Calculated properties

| crystal | case | method | remark | result |
|---|---|---|---|---|
| CH3CH(CH3)NCHC adsorbed on Si-terminated NiSi2(111) | - | optB88-vdW//rev-vdW-DF2 | the same calculation in rev-vdW-DF2 missed its lab check | formation energy relative to CH4(g), NH3(g) and H2(g) 4.48 eV |
| MoO* on Mo(321) | - | r2SCAN+rVV10//rev-vdW-DF2 | the same calculation in rev-vdW-DF2 missed its lab check | formation energy (reference species: Mo(s), H2O(g), H2(g)) -1.58 eV |
| interstitial H near the interface of HfO2/SiO2 on Si0.75Ge0.25(001) strained to Si | 6.6 Å into the Si0.75Ge0.25 from interface 4, the lower (001) face of Si0.75Ge0.25 against SiO2, bonded to 2 Si at charge +1, bonded to 1 Si at charge -1, Fermi level at the VBM of Si0.75Ge0.25, against H2 molecules | HSE06 hybrid DFT | one site in one model; not checked against measurements | defect formation energy in charge state +1 1.07 eV; defect formation energy in charge state 0 1.76 eV; defect formation energy in charge state -1 2.07 eV |
| (N2)_i in amorphous In–Ga–Zn–O (In:Ga:Zn = 2:1:3) | at a site beside a void where it rests at charge 0 as an N2 molecule, with N bonded to Zn at 2.24 Å, Zn at 2.46 Å, and N bonded to no metal, Fermi level at the conduction band minimum, against N2 gas | HISS | a learned potential made the glass; not checked against measurements; without dispersion; one site in one model | formation energy in charge state 0 1.88 eV |